When the gas-phase dissociative ionization e⁻ + InEt → In + C2H5⁺ + 2 e⁻ is calculated with ωB97M-V//ωB97X-D3(BJ) (remark: not checked against measurements), the 0 K thermochemical limit for the reaction is 9.92 eV.

We ran PBE0-D3(BJ)//ωB97X-D3(BJ) on the gas-phase dissociative ionization e⁻ + NHMe → NMe + H⁺ + 2 e⁻ (parent molecule: methylaminyl radical) (remark: not checked against measurements) and found that its 0 K thermochemical limit for the reaction is 17.14 eV.

When the gas-phase dissociative ionization e⁻ + WO2H2 → WO2H + H⁺ + 2 e⁻ is calculated with r²SCAN-D4//ωB97X-D3(BJ) (remark: not checked against measurements), the 0 K thermochemical limit for the reaction is 17.00 eV.

We ran PBE0-D3(BJ)//ωB97X-D3(BJ) on the gas-phase dissociative ionization e⁻ + NiCl(NH2) → NiCl + NH2⁺ + 2 e⁻ (remark: not checked against measurements) and found that its 0 K thermochemical limit for the reaction is 14.27 eV.

We ran PBE0-D3(BJ)//ωB97X-D3(BJ) on the gas-phase dissociative electron attachment e⁻ + ZrF3(NMe2) → ZrF2(NMe2) + F⁻ (remark: not checked against measurements) and found that its 0 K thermochemical limit for the reaction is 3.28 eV.

When dissociative electron attachment to gas-phase SiHClBr<sub>2</sub> yielding SiClBr<sub>2</sub>⁻ + H is calculated with ωB97M-V//ωB97X-D3(BJ) (remark: not checked against measurements), the 0 K thermochemical limit for the reaction is 0.66 eV.

When the dipolar dissociation (DD) channel e⁻ + Ti(NH<sub>2</sub>)<sub>2</sub> → [NH<sub>2</sub>]⁻ + [Ti(NH<sub>2</sub>)]⁺ + e⁻ (gas phase) is calculated with r²SCAN-D4//ωB97X-D3(BJ) (remark: not checked against measurements), the 0 K thermochemical limit for the reaction is 9.83 eV.

We ran B2GP-PLYP-D3(BJ)//ωB97X-D3(BJ) on the gas-phase dissociative ionization e⁻ + Si(NMe2)3(OiPr) → Si(NMe2)2(OiPr) + NMe2⁺ + 2 e⁻ (remark: not checked against measurements; a ground state's spin is unsure; the ion is taken intact, though it has a lower isomer) and found that its 0 K thermochemical limit for the reaction is 13.08 eV.

We ran PBE0-D3(BJ)//ωB97X-D3(BJ) on the gas-phase dissociative ionization e⁻ + PEt → P + C2H5⁺ + 2 e⁻ (remark: not checked against measurements) and found that its 0 K thermochemical limit for the reaction is 10.82 eV.

When the gas-phase dissociative electron attachment e⁻ + VO(OiPr)3 → V(OiPr)3 + O⁻ is calculated with ωB97M-V//ωB97X-D3(BJ) (remark: not checked against measurements), the 0 K thermochemical limit for the reaction is 4.36 eV.

When dissociative ionization of gaseous BHCl into BH + Cl⁺ + 2 e⁻ by electron impact is calculated with PBE0-D3(BJ)//ωB97X-D3(BJ) (remark: not checked against measurements), the 0 K thermochemical limit for the reaction is 17.75 eV.

When the gas-phase ion-pair formation e⁻ + Hdmpd → CH3CCHC(CH2)CH3⁺ (rearranged) + CH3⁻ + e⁻ (parent molecule: 2,4-dimethyl-1,3-pentadiene) is calculated with r²SCAN-D4//ωB97X-D3(BJ) (remark: not checked against measurements), the 0 K thermochemical limit for the reaction is 9.85 eV.